Computed values

(11-20)-oriented Ni3Co4Fe surface (R3m), 3.7 Å thick layer by PBEsol => electron work function 4.56 eV
HfAuZn4 (P6/mmm), (11-20) surface, 8.6 Å film by HSE06 => electron work function 4.23 eV
Mg3Pd (P63/mmc), (11-20) surface, 11.5 Å film by LDA => electron work function 3.99 eV
(110)-oriented GaFe5V4 surface (P4/mmm), 8.0 Å thick layer by PBEsol => electron work function 4.70 eV